Simulation summary

Task: estimate the PBEsol result for tetragonal NiIr4 (space group I4/m).
Answer: electronic density of states near the Fermi level (within about 0.4 eV) 1.160 states/eV per atom, G_H 191.8 GPa, isotropic Young's modulus in the Voigt–Reuss–Hill (VRH) scheme 487.8 GPa, C11 569.9 GPa, C12 243.2 GPa and C13 259.8 GPa